Computed values

At the r²SCAN+rVV10 level, triclinic ZnHPO<sub>4</sub>·H<sub>2</sub>O (space group P-1) shows an E<sub>f</sub> of -1.72 eV per atom.

According to r²SCAN+U, cubic barium scandium neptunium oxide (Ba<sub>2</sub>ScNpO<sub>6</sub>) (space group Fm-3m) has an E<sub>f</sub> of -3.49 eV per atom.

According to r2SCAN, hexagonal ZnTa<sub>4</sub>SiC<sub>2</sub> (space group P-6m2) has an E<sub>f</sub> of -0.49 eV per atom.

According to r2SCAN, orthorhombic yttrium nickel boride (Y<sub>2</sub>Ni<sub>3</sub>B<sub>6</sub>) (space group Cmmm) has an E<sub>f</sub> of -0.61 eV per atom.

According to r²SCAN+rVV10, Ba2MnSe4 (space group Pnma) has an E<sub>f</sub> of -1.60 eV per atom.

At the r2SCAN level, tetragonal Au<sub>2</sub>AgIn intermetallic (space group I-4m2) shows an E<sub>f</sub> of -0.15 eV per atom.

In the lab, HgTe (F-43m) shows a formation enthalpy of -7.6 kcal/mol (298 K). According to r²SCAN+rVV10, HgTe (space group Pnma) has an E<sub>f</sub> of -0.14 eV per atom.

According to r²SCAN+rVV10, trigonal rubidium copper platinum chloride (RbCuPtCl<sub>6</sub>) (space group P312) has an E<sub>f</sub> of -1.03 eV per atom.

At the r2SCAN level, Mg2IrCu (space group P4/mmm) shows an E<sub>f</sub> of -0.26 eV per atom.

According to r2SCAN, tetragonal Mn<sub>3</sub>AsN (space group I4/mcm) has an E<sub>f</sub> of -0.48 eV per atom.

At the r2SCAN level, orthorhombic Cr<sub>3</sub>Rh<sub>2</sub>Ir<sub>3</sub> intermetallic (space group Immm) shows an E<sub>f</sub> of -0.20 eV per atom.

At the r2SCAN level, monoclinic sodium silver neptunium sulfide (Na<sub>2</sub>Ag<sub>2</sub>NpS<sub>4</sub>) (space group C2/m) shows an E<sub>f</sub> of -1.17 eV per atom.

At the r2SCAN level, Zn2Ga5Al2 (space group P-1) shows an E<sub>f</sub> of 0.10 eV per atom.

At the r²SCAN+rVV10 level, triclinic C<sub>9</sub>H<sub>11</sub>N<sub>3</sub>O<sub>2</sub>S (space group P-1) shows an E<sub>f</sub> of -0.17 eV per atom.

At the r²SCAN+U level, orthorhombic bismuth iron oxide (Bi<sub>12</sub>FeO<sub>20</sub>) (space group I222) shows an E<sub>f</sub> of -1.37 eV per atom.

According to r2SCAN, Pm6TeO12 (space group R-3) has an E<sub>f</sub> of -3.26 eV per atom.